Task: estimate the LAK on r²SCAN geometries result for an In atom (neighbours O at 2.08, 2.20, 2.22, 2.25 and 2.46 Å; H at 1.79 Å; nearest metal Zn at 2.87 Å; 1.79 Å from the defect) at interstitial H (charge -1; as H on metal; nearest metals In at 1.8 Å, Zn at 1.9 Å, Ga at 2.7 Å, In at 2.9 Å and In at 3.3 Å) in amorphous mixed oxide of indium, gallium and zinc in the atomic proportions 3:1:1 (remark: such values missed their lab check, which had only other elements; a learned potential made the glass; usually not the lowest form at this charge).
Answer: quadrupole coupling C_Q of ¹¹⁵In -340 MHz and field-gradient asymmetry η 0.64